Simulation summary

According to GGA-PBEsol, a (0001)-oriented surface of Ca3 In1 N3 in P6_3/m, no. 176 (thickness t = 10.0 Å) has a surface energy of 0.61 J/m². According to r²SCAN, the (100) surface of YZnSn2 in P4/nmm (4.3 Å film) has a surface energy of 0.88 J/m². At the HSE12 level, a (110)-oriented surface of Co2 Mo2 W1 in I4mm, no. 107 (thickness t = 8.8 Å) (remark: doubtful: it includes the strain energy of another functional's geometry) shows a surface energy of 3.10 J/m². According to HSE06, a (001)-oriented surface of Ag1 Ru5 Y6 in Immm, no. 71 (thickness t = 7.2 Å) (remark: doubtful: it includes the strain energy of another functional's geometry) has a surface energy of 1.84 J/m². At the r2SCAN+SOC level, a (11-20)-oriented surface of Ru1 Ti4 in R-3m, no. 166 (thickness t = 6.6 Å) (remark: doubtful: it includes the strain energy of another functional's geometry) shows a surface energy of 2.26 J/m². According to MACE-MPA-0 (machine-learned potential), a (010)-oriented surface of As1 Li1 Sr1 in Pnma, no. 62 (thickness t = 11.2 Å) has a surface energy of 0.69 J/m². According to GGA-PBEsol, a (0001)-oriented surface of Ca1 O1 in P6_3/mmc, no. 194 (thickness t = 9.5 Å) has a surface energy of 0.65 J/m². Experiment gives Ca1 O1 (Fm-3m) a mean surface energy of 1.31 J/m² (298 K, surface enthalpy). At the r²SCAN level, a (111)-oriented surface of Br6 Cs2 W1 in Fm-3m, no. 225 (thickness t = 18.3 Å) shows a surface energy of 0.09 J/m². At the MS-PBEl level, a (100)-oriented surface of Fe1 Ti4 in I4/m, no. 87 (thickness t = 14.1 Å) (remark: doubtful: it includes the strain energy of another functional's geometry) shows a surface energy of 2.44 J/m². According to r²SCAN, the (001) surface of ZrPtGa2 in Pnma (19.7 Å film) has a surface energy of 1.91 J/m². According to SevenNet-l3i5 (machine-learned potential), a (0001)-oriented surface of Fe3 Ir1 in R-3m, no. 166 (thickness t = 5.1 Å) has a surface energy of 2.13 J/m². According to GGA-PBEsol, a (010)-oriented surface of Ge1 Si3 V1 W1 in Amm2, no. 38 (thickness t = 6.8 Å) has a surface energy of 2.25 J/m². According to r²SCAN, a (11-20)-oriented surface of O6 Pb1 Ru2 in P-31m, no. 162 (thickness t = 10.5 Å) has a surface energy of 0.69 J/m². According to BEEF-vdW, a (11-20)-oriented surface of Ba2 Ni1 Rh1 in R3m, no. 160 (thickness t = 4.2 Å) (remark: doubtful: it includes the strain energy of another functional's geometry) has a surface energy of 0.59 J/m². At the MACE-MPA-0 (machine-learned potential) level, a (010)-oriented surface of C3 Mo1 Ta1 Ti1 in C2/m, no. 12 (thickness t = 9.3 Å) shows a surface energy of 2.97 J/m². At the LDA level, a (100)-oriented surface of Br2 Cl4 Rb2 Ti1 in I4/mmm, no. 139 (thickness t = 3.6 Å) (remark: doubtful: it includes the strain energy of another functional's geometry) shows a surface energy of 0.18 J/m². According to MACE-MPA-0 (machine-learned potential), a (110)-oriented surface of Ge1 Hf1 in Cmcm, no. 63 (thickness t = 10.4 Å) has a surface energy of 1.89 J/m². At the LDA level, a (100)-oriented surface of As2 Ba1 Mg2 in I4/mmm, no. 139 (thickness t = 4.3 Å) (remark: doubtful: it includes the strain energy of another functional's geometry) shows a surface energy of 0.73 J/m². At the GGA-PBEsol level, the (11-20) surface of CoPd in P-6m2 (5.3 Å film) shows a surface energy of 2.12 J/m². According to GGA-PBEsol, a (11-20)-oriented surface of Lu1 O3 Sc1 in P6_3/mmc, no. 194 (thickness t = 5.3 Å) has a surface energy of 1.47 J/m². At the HSE06 level, a (010)-oriented surface of Ba2 P1 Sb1 Sn1 in P2_1/m, no. 11 (thickness t = 6.9 Å) shows a surface energy of 0.46 J/m². At the r²SCAN level, a (100)-oriented surface of Ir1 Te6 V2 in C2/m, no. 12 (thickness t = 9.6 Å) shows a surface energy of 0.52 J/m². According to HSE06, the (11-20) surface of RbPtO6I in P312 (10.4 Å film) has a surface energy of 1.07 J/m². At the r2SCAN+rVV10 level, a (100)-oriented surface of Fe1 Ni3 in P4/nmm, no. 129 (thickness t = 3.7 Å) (remark: doubtful: it includes the strain energy of another functional's geometry) shows a surface energy of 2.75 J/m².